Computed values

Compound; Case; Theory; Remark; Lower limit of the base-10 logarithm of the rate of uptake on TiN(100) relative to that on SiO₂ at 400 °C; Lower limit of the base-10 logarithm of the rate of uptake on TiN(100) relative to that on SiO₂ at 550 °C; log10 of the TiN(100)/SiO₂ uptake rate ratio, upper limit, at 400 °C; log10 of the TiN(100)/SiO₂ uptake rate ratio, upper limit, at 550 °C
clean TiN(100) versus amorphous SiO₂ with a surface OH density of 4.1 per nm²; "initial uptake of MoOF4 after the inhibitor butanethiol (100 Pa; a layer with a one-molecule gap in each cell wherever it stays), precursor at 10 Pa"; transition-state theory on r²SCAN+rVV10 (no better than guessing on published processes); "this method missed its lab check on sticking probabilities; first steps on ideal surfaces, not a film's selectivity; one patch of a glass that a learned potential made; the limits are for a further step that takes 1 s or no time; the slab has a lower form; this approach missed its lab check on selectivity; uptake on TiN(100) is rough"; -0.9; -3.2; 0.5; 1.0